compound, space group, functional, bulk modulus K [GPa]
NdTa3O9, P21/m, r2SCAN meta-GGA, 146
Heusler InPd2Sc, -, r2SCAN meta-GGA, 133